DFT results

crystal; symmetry; case; theory; remark; result
Sr3Ga3N5; P-1; holes; HSE06 + spin-orbit coupling; -; "thermopower S with 1e+18 carriers/cm³ at 600 K 685 uV/K; thermopower S with 1e+19 carriers/cm³ at 600 K 487 uV/K; thermopower S with 1e+20 carriers/cm³ at 600 K 292 uV/K; thermopower S with 1e+21 carriers/cm³ at 600 K 118 uV/K"
ThCN; C2/m; holes; r²SCAN + spin-orbit coupling; -; "thermopower S with 1e+18 carriers/cm³ at 900 K 719 uV/K; thermopower S with 1e+19 carriers/cm³ at 900 K 522 uV/K; thermopower S with 1e+20 carriers/cm³ at 900 K 324 uV/K; thermopower S with 1e+21 carriers/cm³ at 900 K 129 uV/K"
Er4Na5Si4O16F; I-4; -; r²SCAN; -; "ordinary refractive index 1.715; refractive index for light polarized along the c axis 1.729"
YMgAg; P-62m; -; r²SCAN; -; "root-mean-square Fermi velocity 0.40 ×10⁶ m/s; Allen–Dynes logarithmically averaged phonon energy 11 meV; ħω̄_2 14 meV; λ⟨ω²⟩ 85 meV²; λ-weighted median phonon energy 12 meV; high-energy cut-off of the phonon spectrum 32 meV"
magnesium mercury telluride (MgHgTe2); P-4m2; -; r²SCAN+rVV10; -; "energy above hull (E_hull) 15 meV per atom; cohesive energy per atom 2.47 eV per atom; D_calc 5.86 g/cm^3; spin-orbit-corrected formation energy per atom -0.584 eV per atom"
Cd5Te4S; R3m; conduction-band electrons; HSE06 + spin-orbit coupling; -; "(PF/τ)_max (300 K) 1.3 ×10¹⁰ W/(m K² s); (PF/τ)_max (600 K) 3.6 ×10¹⁰ W/(m K² s); (PF/τ)_max (900 K) 6.0 ×10¹⁰ W/(m K² s)"
magnesium mercury sulfide (MgHg4S5); I-4m2; valence-band holes; r²SCAN + spin-orbit coupling; The undoped crystal's own electrons and holes change the coefficient by 10 μV/K or more up to 10¹⁹ per cm³ at 600 K and up to 10¹⁹ at 900 K, and the second set's often at heavier doping and lower temperature too. Those values, of which some even have their sign reversed, hang on the gap, and on giving electrons and holes the same relaxation time. r2SCAN usually makes a gap too narrow. HSE06 gives these bands a gap of 0.94 eV; "thermopower S with 1e+18 carriers/cm³ at 300 K 530 uV/K; thermopower S with 1e+19 carriers/cm³ at 300 K 338 uV/K; thermopower S with 1e+20 carriers/cm³ at 300 K 172 uV/K; thermopower S with 1e+21 carriers/cm³ at 300 K 48 uV/K"
strontium selenide (SrSe2); I4/mcm; T = 600 K; r²SCAN+rVV10; -; "third-order anharmonic force in classically sampled thermal configurations as a percent of the harmonic force 28; 4ph percentage of the scattering rate of heat-carrying modes 15; off-diagonal contribution to lattice thermal conductivity in percent 12"